Computed values

r²SCAN+D3(BJ) run on tetragonal IrSi4O10 (space group P4/ncc) finished: hole effective mass mh* harmonically averaged over directions = 3.463 m₀
GLLB-SC run on Hf3ZrS8 (space group R-3m), +1.2% uniaxial strain along [1-100] finished: hole effective mass mh* harmonically averaged over directions = 0.445 m₀
AK13 run on monoclinic WBi2O6 (space group C2/m) (remark: doubtful) finished: hole effective mass mh* harmonically averaged over directions = 2.301 m₀
DFT-r2SCAN run on rhombohedral ZnHg2SnTe4 (space group R3m) finished: hole effective mass mh* harmonically averaged over directions = 0.408 m₀
mBJ run on rhombohedral ZnGaInO4 (space group R3m), +1.5% equibiaxial strain in (10-10) finished: hole effective mass mh* harmonically averaged over directions = 1.798 m₀
DFT-PBEsol run on tetragonal ScCuTe2 (space group I-42d) finished: hole effective mass mh* harmonically averaged over directions = 1.601 m₀
DFT-PBEsol run on orthorhombic HgInLaS3 (space group Cmcm), +1% [100] uniaxial strain finished: hole effective mass mh* harmonically averaged over directions = 0.512 m₀, E_strain = 0.230 meV per atom, axial stress under uniaxial loading (tensile positive) = 0.286 GPa
PBEsol+D3(BJ) run on monoclinic C4O2Se4 (space group P2_1/c), +0.75% equibiaxial strain in (010) finished: hole effective mass mh* harmonically averaged over directions = 4.195 m₀
r²SCAN+D3(BJ) run on monoclinic N2Se3O (space group Cc) (remark: doubtful) finished: hole effective mass mh* harmonically averaged over directions = 2.592 m₀
r²SCAN+rVV10 run on PdSiS2Se (space group C2/m) finished: hole effective mass mh* harmonically averaged over directions = 3.441 m₀
TASK run on orthorhombic Al4B3As7 (space group Imm2) finished: hole effective mass mh* harmonically averaged over directions = 0.238 m₀
DFT-r2SCAN run on rhombohedral BiInKCs (space group R3m) finished: hole effective mass mh* harmonically averaged over directions = 0.643 m₀